DFT results

- Mo3TaSe6Te2 in P-6m2, In atom occupying a Mo lattice site (In_Mo) (site 2 of 2), with 11.1% indium: hybrid DFT (HSE06) DOS within ~0.4 eV of E_F 0.316 states/eV per atom
- Ni9PdHf2 in P4/mmm, neutral Ni monovacancy (V_Ni) (site 3 of 4), 48-atom host supercell: DFT-PBEsol DOS within ~0.4 eV of E_F 1.110 states/eV per atom, spin polarisation in the vicinity of the Fermi level -9.93 %, net spin magnetisation per cell 2.654 μB, largest single-site spin moment (m_max) 0.232 μB
- Pt2SnO6 in C2/m, nanosheet, layer number N = 1: HSE06+D3 average nearest-neighbor distance ⟨d_NN⟩ 2.022 Å, separation of the outermost nuclei along the surface normal 1.958 Å, lattice constant a 3.125 Å, b 16.20 Å
- WV2 in I4/mmm: hybrid DFT (HSE06) DOS within ~0.4 eV of E_F 0.986 states/eV per atom
- ordered Zr0.5Ti0.5Te3 in P-1: DFT (LDA) DOS within ~0.4 eV of E_F 0.371 states/eV per atom
- YIn7 in Fm-3m, Cd substituting for In (next to 10 In and 2 Y), 1 in 28: hybrid DFT (HSE06) substitutional energy 0.1 eV
- ordered Zr0.75Ti0.25N in I4/mmm: DFT (r2SCAN) DOS within ~0.4 eV of E_F 0.398 states/eV per atom
- ordered InP0.75As0.25 in P3m1, neutral P antisite on the As site (P_As), 32-atom cell, chemical potentials of the pure elements: mBEEF (remark: doubtful: it includes the strain energy of another functional's geometry) formation energy 0.0 eV
- Ga3Al3Sb2PAs3 in Cm, (010) surface, 18.4 Å film: DFT (r2SCAN) E_vac − E_CBM 4.1 eV
- Co3Si (1 0 1) in I4/mcm, 6.0 Å thick: hybrid DFT (HSE06) magnetic moment 1.4 μ_B/atom
- ordered Ba0.75Sr0.25O in Cmmm: hybrid DFT (HSE06) Debye temperature from elastic constants 324.6 K
- YSrSe2F (1 0 0) in P4/nmm, 8.1 Å thick: mBEEF E_vac − E_CBM 3.7 eV
- Fe2CoPt2Ni in P4mm, (110) surface, 7.5 Å film: DFT-PBEsol computed E_g 0.0 eV
- TaSc4S2 in Cmcm: DFT (r2SCAN) mean atomic volume 20 Å3/atom
- ThN, (001) film, about 13 Å thick, with Zr for the outermost Th: DFT-PBEsol DOS within ~0.2 eV of E_F 0.432 states/eV per atom
- columbium (Nb) in Fd-3m, (1 1 1) facet, 11.0 Å thick: DFT-PBEsol vacuum work function 4.3 eV; vs measured: Nb (bcc, Im-3m): work function = 4.36 eV (single crystal, (111) face)
- PdNi5Co8Fe2 in Cm: PET-OMat-S (machine-learned potential) VRH shear modulus G 88.32 GPa, modulus of elasticity (Hill average) 224.2 GPa, max. Γ phonon freq. (computed cell) 301.7 cm^-1, FeCo4Pd3–FeCo4Ni3 mixing energy (Pm endmembers as reference) 4.618 meV/atom, Poisson's ratio ν_H in the Hill approximation 0.269, aggregate compressional wave velocity V_P 5.553 km/s
- Hf2SnSe4Te2 in P3m1, Bi substituting for Hf (next to 6 Se), 1 in 8: r2SCAN+D3(BJ) lattice constant a 3.885 Å, lattice parameter c 19.07 Å, average of the 6 shortest interatomic distances from the doping site 2.850 Å, relative variation of the volume per atom 0.324 %
- Ir3Ca5O12 in P-62m, P atom occupying an O lattice site (P_O) (5-fold site), 1/24 substitution: DFT (r2SCAN) substitutional energy 6.1 eV
- Ga8Cu4Y in C2/m, neutral Cu monovacancy (V_Cu), 26-atom host supercell: DFT-PBEsol DOS within ~0.4 eV of E_F 0.301 states/eV per atom
- TiNiSi-type CoMnGe (0 1 0), 7.4 Å thick: DFT (r2SCAN) average nearest-neighbor distance ⟨d_NN⟩ 2.393 Å, distance between the top and bottom atomic planes of the slab 6.228 Å, shortest nearest-neighbor distance 2.287 Å
- GaYMgS4 in Imma: hybrid DFT (HSE06) computed largest E_g near the Fermi energy 1.395 eV, computed ε(lowest unoccupied) − ε(highest occupied) 1.395 eV
- D019 Ir3Mo, Si atom occupying an Ir lattice site (Si_Ir), 1/18 substitution: SCAN+rVV10 DOS within ~0.4 eV of E_F 0.613 states/eV per atom
- Co2SrP4 in I4/mmm: SG4 mean atomic volume 16 Å3/atom
- Zn2Fr2Te3 (0 1 0) in C2/m, 4.5 Å thick: r2SCAN+D3(BJ) (remark: doubtful: the cells may differ in a second way, such as a distortion that only some of them made, so their differences needn't come from the stated change) computed minimum vertical band gap 2.547 eV
- PdTi10Sb5 in C2: DFT (r2SCAN) lattice constant a 11.74 Å, b 10.49 Å, lattice parameter c 5.267 Å
- Ti3Pb2O8 (1 1 0) in C2/m, 16.0 Å thick: hybrid DFT (HSE06) ionisation energy 6.0 eV
- cadmium monoxide (CdO) in P63/mmc, (11-20) facet, 9.6 Å thick: hybrid DFT (HSE06) ionisation energy 5.9 eV
- SbPS4 in C2221, (110) surface, 5.4 Å film: hybrid DFT (HSE06) average nearest-neighbor distance ⟨d_NN⟩ 2.102 Å, distance between the top and bottom atomic planes of the slab 3.635 Å, shortest nearest-neighbor distance 1.940 Å
- SnTi2ZrZn2O10 in Cm: DFT-PBEsol VRH shear modulus G 51.72 GPa, modulus of elasticity (Hill average) 140.4 GPa, max. Γ phonon freq. (computed cell) 766.9 cm^-1, Zn2ZrTi3O10–Zn2ZrSn3O10 mixing energy (Cm endmembers as reference) 21.19 meV/atom, Poisson's ratio ν_H in the Hill approximation 0.358, aggregate compressional wave velocity V_P 6.819 km/s
- RhHf5Sb2 (1 0 1) in I4/mcm, 4.9 Å thick: PET-MAD-S 1.6 (machine-learned potential) surface formation energy 1.5 J m⁻²
- AgBSe2, neutral Ag antisite on the Se site (Ag_Se) (3-fold site) in a sheet, 32-atom host supercell: hybrid DFT (HSE06) computed largest E_g near the Fermi energy 1.110 eV, computed ε(lowest unoccupied) − ε(highest occupied) 0.864 eV, net spin magnetisation per cell 1 μB, largest single-site spin moment (m_max) 0.138 μB